Simulation summary

compound & symmetry & case & functional & remark & substitution energy [eV] \\
\hline
RuIr2NiSi8 & Cmmm & Zn substituting for Ir, 1 in 4 & PET-OMAD-S (machine-learned potential) & - & 2.65 \\
GaS & - & Br_S in a sheet, 1/18 substitution & MACE-MPA-0 (machine-learned potential) & - & 0.34 \\
cubic CuSe2 & #205 & Co_Cu, 1/8 substitution & DFT (PBEsol) & - & -0.90 \\
monoclinic SiS2 & #14 & B_Si, 1/12 substitution & r2SCAN+D3(BJ) & - & 2.42 \\
TaS2 & - & Cl_S in a sheet, 1/24 substitution & DFT (r2SCAN) & doubtful & -0.75 \\
Sb4SeTe5 & P-1 & Ge substituting for Sb (next to 2 Se and 4 Te), 1 in 12 & LAK & doubtful: it includes the strain energy of another functional's geometry & 0.50 \\
rock-salt LaTe & Fm-3m & I substituting for Te, 1 in 16 & AM05 & doubtful: it includes the strain energy of another functional's geometry & 0.71 \\
ThGeO4 & I41/amd & Ta substituting for Th, 1 in 6 & DFT (r2SCAN) & - & 6.33 \\
monoclinic Ag3Cu3AlSn & #6 & Zn_Cu (site 1 of 3), 1/12 substitution & PET-OMAD-S (machine-learned potential) & - & -0.13 \\
tetragonal NbC & #139 & B_C, biaxial ε_∥ = +1.6% on (001), doping level 1/16 & DFT (PBEsol) & - & 0.09 \\
trigonal In3PSb2 & #156 & S_Sb (site 1 of 2), 1/8 substitution & DFT (r2SCAN) & - & -0.34 \\
monoclinic ordered In0.75Ga0.25P0.75As0.25 & #8 & Cd_In (site 2 of 3), 1/12 substitution & DFT (PBEsol) & - & 0.84 \\
trigonal ordered W0.25Mo0.75Se0.25Te1.75 & #156 & Cl_Te (site 5 of 7), 1/28 substitution & SevenNet-0 (machine-learned potential) & doubtful: it includes the strain energy of another functional's geometry & -0.61 \\
tetragonal ordered SrHf0.5Zr0.5O3 & #87 & La_Sr, 1/8 substitution & PET-OMat-S (machine-learned potential) & - & -0.65 \\
GaP & - & Sn_P, 1/16 substitution & DFT (PBEsol) & - & 2.10 \\
trigonal CSi3 & #156 & As_C (site 1 of 2), 1/8 substitution & SCAN & doubtful: it includes the strain energy of another functional's geometry & 0.12 \\